When cubic CoSe$_{2}$ in Pa-3 is calculated with revTPSS, the electronic DOS in a window of about ±0.4 eV centered on the Fermi energy is 0.467 states/eV per atom, the spin polarization around the Fermi energy is 25.36 % and the largest local spin magnetic moment μ$_{spin}$ is 0.794 Bohr magnetons.
When NiPd in P4/mmm (P4/mmm order with 22% unlike pairs) is calculated with RPBE, the electronic DOS in a window of about ±0.4 eV centered on the Fermi energy is 1.442 states/eV per atom, the spin polarization around the Fermi energy is -47.81 % and the largest local spin magnetic moment μ$_{spin}$ is 0.759 Bohr magnetons.
We ran MS2 on WPd in P4/mmm and found that its electronic DOS in a window of about ±0.4 eV centered on the Fermi energy is 0.816 states/eV per atom.
When Ca$_{3}$ZrOsO$_{7}$ in I4mm is calculated with r²SCAN+rVV10, the electronic DOS in a window of about ±0.4 eV centered on the Fermi energy is 0.171 states/eV per atom, the spin polarization around the Fermi energy is -47.72 % and the largest local spin magnetic moment μ$_{spin}$ is 0.957 Bohr magnetons.
When SnSi$_{5}$C$_{4}$Ge$_{2}$ in P3m1 (+2.4% uniaxial strain along [1-100]) is calculated with LDA, the electronic DOS in a window of about ±0.4 eV centered on the Fermi energy is 0.158 states/eV per atom.
We ran r²SCAN on Pb$_{3}$CdSn$_{2}$Te$_{6}$ in Cmmm (remark: doubtful) and found that its electronic DOS in a window of about ±0.4 eV centered on the Fermi energy is 0.073 states/eV per atom.
When W$_{2}$NCl$_{8}$ in P-1 (+2% biaxial strain in the (001) plane, other dimensions held) is calculated with rev-vdW-DF2 (remark: doubtful), the electronic DOS in a window of about ±0.4 eV centered on the Fermi energy is 0.427 states/eV per atom.
When Cr4AlN3 in P63/mmc is calculated with LDA, the electronic DOS in a window of about ±0.4 eV centered on the Fermi energy is 1.071 states/eV per atom, the spin polarization around the Fermi energy is 30.11 % and the largest local spin magnetic moment μ$_{spin}$ is 1.665 Bohr magnetons.